Computed values

rhombohedral MnZn2WO6 (R3, no. 146); DD-PBE0 (remark: not the ground state); calculated largest energy gap near the Fermi level: 2.176 eV; calculated highest occupied to lowest unoccupied eigenvalue gap: 2.176 eV; highest spin moment of any atom: 4.264 μ_B
orthorhombic IrRh3 (Pmmm, no. 47); r2SCAN+SOC; calculated VBM–CBM gap: 0.0 eV
cubic VIrCoGa (F-43m, no. 216), neutral Va_V defect, 32-atom cell, from the pure elements; MACE-MPA-0 (machine-learned potential); formation energy E_f: 1.4 eV
BaAu2SnSe2S2 (C2); PBEsol; calculated VBM–CBM gap: 0.6 eV
tetragonal BaAg2GaGe(100) surface (P4/nmm, no. 129), 6.8 Å film; HSE06 (remark: doubtful: it includes the strain energy of another functional's geometry); surface energy σ: 0.7 J/m²
orthorhombic MgCd2S3(100) surface (Cmc2_1, no. 36), 12.2 Å film; WC; calculated Eg^dir: 2.277 eV
Ca2Cr3O8 (C2/m); r2SCAN; lattice constant a: 10.99 Å; cell parameter along the b axis: 5.899 Å; length of lattice vector c: 4.976 Å
trigonal Ca2Pd4InSn (P-3m1, no. 164); r2SCAN; lattice constant a: 4.581 Å; length of lattice vector c: 9.077 Å; density ρ: 7.443 g/cc; mean distance to the closest neighbouring atom: 2.791 Å; shortest nearest-neighbor distance: 2.735 Å
hexagonal Zr4NiC3 (P6_3/mmc, no. 194), P_C defect (site 1 of 2), 1 in 18; PBEsol; near-Fermi-level density of states (DOS, window half-width ≈ 0.4 eV): 0.327 states/eV per atom
orthorhombic In5Al (Fmmm, no. 69), Ge_Al defect, 1 in 4; HSEsol; near-Fermi-level density of states (DOS, window half-width ≈ 0.4 eV): 0.382 states/eV per atom
tetragonal Ga2PBi(110) surface (I-42d, no. 122), 4.2 Å film; HISS; calculated Eg^dir: 2.316 eV
tetragonal Co4NiIn5 (P4/mmm, no. 123); LDA; net magnetic moment μ: 0.2 μB per atom
Ba3AlSb2SO8 (P-1), close pair; r2SCAN; closest separation of the S atom pair: 2.872 Å
tetragonal ScRh2CoB (P4/mmm, no. 123); HSE06; near-Fermi-level density of states (DOS, window half-width ≈ 0.4 eV): 0.284 states/eV per atom; spin polarisation near the Fermi level: -22.69 %; highest spin moment of any atom: 1.860 μ_B
AgBO2 (C2/c); MACE-MPA-0 (machine-learned potential) (remark: without LO-TO splitting); highest phonon wavenumber at q = 0 (without LO–TO splitting): 1055 cm⁻¹
Rb2KCu3P2 (R-3m); HSE06; C44: 10.88 GPa; ν_VRH: 0.355; longitudinal acoustic velocity (polycrystalline average): 3.159 km s⁻¹; transverse sound velocity vt of the polycrystalline aggregate: 1.496 km s⁻¹; Debye temperature (elastic): 169.6 K